We ran DFT (r2SCAN) on the Pd₂TiAl (10-10) surface (P6₃/mmc) and found that its γ_surf is 1.81 J/m^2.
When the CaCo₂Al₄Si₃ (01-11) surface (P-3m1) (spin-unpolarized) is calculated with DFT (r2SCAN), the γ_surf is 1.28 J/m^2.
We ran DFT (r2SCAN) on the hexagonal HfRuP (21-31) surface and found that its γ_surf is 2.00 J/m^2.
We ran DFT (r2SCAN) on the NaPtAs (001) surface (I4₁md) and found that its γ_surf is 0.76 J/m^2.
We ran DFT (r2SCAN) on the LaScCu₂ (001) surface (P4/mmm) and found that its γ_surf is 1.32 J/m^2.
We ran DFT-PBE on the NaAuGe (112) surface (Imm2) and found that its γ_surf is 0.52 J/m^2.
When the (010) surface of β-ZrSi (Cmcm) is calculated with r²SCAN+rVV10, the γ_surf is 2.37 J/m^2.
We ran r²SCAN+rVV10 on the WSiO₅ (001) surface (P4/n) and found that its γ_surf is 0.49 J/m^2.
We ran r²SCAN+rVV10 on the Sr₂ThC₆ (100) surface (C2/c) and found that its γ_surf is 0.75 J/m^2.
When the LiMgHf₂Al₂ (001) surface (P-4m2) (alt. termination) is calculated with DFT-PBE, the γ_surf is 1.10 J/m^2.
We ran DFT-PBE on the KBaPt₄ (111) surface (F-43m) and found that its γ_surf is 0.81 J/m^2.
We ran r²SCAN+rVV10 on the indium(III) nitride (21-30) surface and found that its γ_surf is 1.72 J/m^2.
We ran DFT (r2SCAN) on the (10-10) surface of BaPt5 (P6/mmm) (another cut) and found that its γ_surf is 1.48 J/m^2.
We ran DFT (r2SCAN) on the Hf₃Si₂N₆ (0001) surface (P-3m1) and found that its γ_surf is 0.03 J/m^2.
When the Au₂CuAl (331) surface (Fm-3m) is calculated with DFT (r2SCAN), the γ_surf is 1.13 J/m^2.
We ran DFT (r2SCAN) on the Li₂MgPb (331) surface (Fm-3m) and found that its γ_surf is 0.64 J/m^2.